Calculated properties

Ca(110) [Fm-3m]/YScO3(100) [Pnma] stack
functional: r2SCAN+rVV10
remark: this method failed a lab check: work of separation
separation work: 1.34 J/m²

NbSe2(0001) [P6_3/mmc]/GeO2(100) [P4_2/mnm] stack
functional: r2SCAN+rVV10
remark: this method failed a lab check: work of separation
separation work: 0.301 J/m²

Pnma Ru2Si(100) on F-43m GaAs(110)
functional: r2SCAN+rVV10
remark: this method failed a lab check: work of separation
separation work: 3.04 J/m²

YSi(010) [Cmcm]/Ru(10-10) [P6_3/mmc] stack, lattice match 2
functional: r2SCAN+rVV10
separation work: 4.16 J/m²
minimum interfacial distance: 2.44 angstrom
contact potential Vc: -2.36 eV